Calculated properties

a shorted capacitor of wurtzite AlN (0001) between Ru(0001) electrodes, 8 cation planes thick, hcp Ru strained to fit the film, abrupt single-domain model, with 1/3 N added for each outermost cation at its top interface, polarized away from the top interface, planes counted from the interface that the polarization points away from; r²SCAN+rVV10 (remark: not checked against measurements); out-of-plane polar cation–anion displacement in cation layer 1: 0.56 Å; out-of-plane polar cation–anion displacement in cation layer 2: 0.60 Å; out-of-plane polar cation–anion displacement in cation layer 3: 0.60 Å; out-of-plane polar cation–anion displacement in cation layer 4: 0.60 Å; out-of-plane polar cation–anion displacement in cation layer 5: 0.60 Å; out-of-plane polar cation–anion displacement in cation layer 6: 0.60 Å
a shorted capacitor of tetragonal (P4mm) PbZr0.5Ti0.5O3 (001) between Pd(001) electrodes, 17 cation planes thick, ending in PbO, ordered alloy, fcc Pd strained to fit the film, single domain, planes counted from the interface that the polarization points away from; r²SCAN+rVV10 (remark: not checked against measurements; an interface reacted); out-of-plane polar cation–anion displacement in cation layer 1: 0.85 Å; out-of-plane polar cation–anion displacement in cation layer 2: 0.38 Å; out-of-plane polar cation–anion displacement in cation layer 3: 0.49 Å; out-of-plane polar cation–anion displacement in cation layer 4: 0.36 Å; out-of-plane polar cation–anion displacement in cation layer 5: 0.50 Å; out-of-plane polar cation–anion displacement in cation layer 6: 0.37 Å
orthorhombic (Pca2_1) Hf0.5Zr0.5O2(001) ferroelectric capacitor with Ti-terminated TiN(111) electrodes at zero bias, 8 cation planes thick, ordered alloy, rock-salt TiN strained to fit the film, abrupt single-domain model, polarization counted from cubic fluorite, with 1/2 O added and 1/2 H added for each outermost cation at its top interface, polarized away from the top interface, planes counted from the interface that the polarization points away from; r²SCAN+rVV10 (remark: not checked against measurements; the film became distorted at an interface); out-of-plane polar cation–anion displacement in cation layer 1: 0.29 Å; out-of-plane polar cation–anion displacement in cation layer 2: 0.26 Å; out-of-plane polar cation–anion displacement in cation layer 3: 0.27 Å; out-of-plane polar cation–anion displacement in cation layer 4: 0.27 Å; out-of-plane polar cation–anion displacement in cation layer 5: 0.27 Å; out-of-plane polar cation–anion displacement in cation layer 6: 0.27 Å